{"formula": "(110)-oriented tetragonal Y3RuAu2 surface", "sg": "P4/mmm, tetragonal", "case": "9.8 Å film", "xc": "GGA-PBEsol", "specific surface energy [J/m²]": 1.24}
{"formula": "tetragonal CaIrNiP2", "sg": "I-4m2, tetragonal", "xc": "PBEsol+DMFT", "max. long-lived d moment (PM state) [μB]": 0.111, "maximum instantaneous local moment of a d shell [μB]": 0.971}
{"formula": "trigonal Pd6Sn2P", "sg": "P31m, trigonal", "case": "neutral C at an interstitial site, 27-atom cell", "xc": "N12", "D(E) averaged from about 0.4 eV below to about 0.4 eV above E_F [states/eV per atom]": 0.356}
{"formula": "(110)-oriented monoclinic Ba8Pt3Pd2 surface", "sg": "C2/m, monoclinic", "case": "15.3 Å film", "xc": "r²SCAN", "mean nearest-neighbour (NN) spacing [angstrom]": 3.077, "film thickness measured between the outermost atomic centers [angstrom]": 13.55, "shortest nearest-neighbor distance [angstrom]": 2.989}